Simulation summary

| compound | system | method | remark | stable defect charge at EF − EV = 0, with EV that of Al0.25Ga0.75N [e] | stable charge state at the CBM of Al0.25Ga0.75N [e] |
|---|---|---|---|---|---|
| N dangling-bond defect (Ga2Al back-bonded) in the near-interface region of the Al2O3/Al0.25Ga0.75N(0001) stack | 1.3 Å into the Al0.25Ga0.75N from interface 2, the N face, (000-1), of Al0.25Ga0.75N against Al2O3 | TASK | one site in one model; shallow levels aren't counted | 0.00 | -1 |